Simulation summary

Task: estimate the HSE06 on r2SCAN geometries result for an O atom (bonded to 2 Ga and 1 Zn at 1.86 to 1.89 Å) in amorphous Ga-Zn mixed oxide with a molar Ga-to-Zn ratio of 5:1 (defect-free, quenched sample 5) (remark: such values missed their lab check; a learned potential made the glass).
Answer: quadrupole coupling C_Q of ¹⁷O 5.34 MHz

Task: estimate the r2SCAN+rVV10 result for polar orthorhombic (Pca21) HfO2 with N on 3.12% of the anion sites and compensating vacancies on 1.56% of the O sites (clamped to the polar phase's (001) plane at 0% biaxial strain, in its own lowest orientation, Hf32O61N2 cell) (remark: not checked against measurements).
Answer: calculated band gap (counting any defect levels) 3.82 eV

Q: What does optB88-vdW//rev-vdW-DF2 give for IrCl(CO)₃* → Ir(CO)₃* + Cl* on Si-terminated IrSi(011) (b < a < c) with 19.1 Ir nm⁻² preadsorbed (1.57 nm² cell) (remark: the same calculation in rev-vdW-DF2 missed its lab check on clean surfaces' barriers; an adsorbed state may be short-lived; it may split as it lands)?
A: The activation barrier from the adsorbed reactant is 0.19 eV.

Q: What does ωB97M-V/SMD//B3LYP-D4 with 12 explicit outer waters and a learned potential's vibrations give for the aqueous conversion of [Mg(C6H5O7)(OH)(H2O)2]²⁻ (octahedral, singlet, ligand bound by 1 alcohol OH and 2 carboxyl O, protonated at coordinated alcohol O) to [Mg(C6H5O7)(OH)(H2O)]²⁻ (trigonal bipyramidal, singlet, ligand bound by 1 alcohol OH and 2 carboxyl O, protonated at coordinated alcohol O) (balanced by liquid water; ligand, in any protonation state: citrate) (remark: not checked against measurements; unsure by about 10 kJ/mol)?
A: The standard Gibbs energy change at 25 °C is 36.0 kJ/mol.